compound & symmetry & method & net magnetization [μ_B/atom] \\
\hline
KFeO2 & P3_221, #154 & r2SCAN+U & 0.0 \\
Ba2HfGeO6 & Fm-3m, #225 & HSE06 & 0.0 \\